Computed values

Q: What does r²SCAN+rVV10 give for the band of the Si-O stretch of OH bonded to Si (mixed with the motion of the slab's own bonds; the higher in wavenumber of 2 such; 2 modes per cell) at the reacting site before the step O-HfCl3* + N2H4 → O-HfCl2(NHNH2)* + HCl (earlier: HfCl4 binds at O-H and loses Cl as HCl) on α-cristobalite SiO2(101) with 4.9 single silanols per nm² (1.6 nm² cell) (remark: not checked against measurements)?
A: The I$_{IR}$ per cell (E ⊥ surface) is 18 km/mol.